crystal & space group & case & method & remark & result \\
\hline
CuInSn & P42/mmc & (101) surface, 3.6 Å film & HSE06 & - & DOS within ~0.2 eV of E_F 0.408 states/eV per atom \\
Ca2Pt4CuGe3 & P-4m2 & neutral Pt vacancy (site 3 of 3), 30-atom cell, from the pure elements & r2SCAN+SOC & doubtful: it includes the strain energy of another functional's geometry & defect formation enthalpy ΔH_f 1.49 eV \\